{"compound": "Li₂MgSnS₄", "space_group": "I4̄", "method": "an optimally tuned hybrid with spin-orbit coupling", "theoretical E_gap [eV]": 4.54}
{"compound": "TeO₂", "space_group": "P3₁21", "experiment": "TeO2 (α, P41212): optical gap 3.75 eV", "method": "G0W0 with spin-orbit coupling", "theoretical E_gap [eV]": 4.11}
{"compound": "ScTi₂N₂", "space_group": "Immm", "method": "r2SCAN", "theoretical E_gap [eV]": 0.00}
{"compound": "Ge2I3Br", "space_group": "R-3m", "system": "start: r²SCAN", "method": "GW (G0W0@r2SCAN)", "theoretical E_gap [eV]": 2.75}
{"compound": "Zn(SeCN)2", "space_group": "I-4", "method": "DD-RSH-CAM with spin-orbit coupling", "theoretical E_gap [eV]": 6.11}
{"compound": "K₂TiO₃", "space_group": "Pna2₁", "method": "HSE06", "theoretical E_gap [eV]": 5.69}
{"compound": "ordered In₀.₅Ga₀.₅Te", "space_group": "R3m", "method": "HSE06+D3", "theoretical E_gap [eV]": 0.68}
{"compound": "MgSbO₂Cl", "space_group": "P2₁/m", "method": "HSE06+D3", "theoretical E_gap [eV]": 4.24}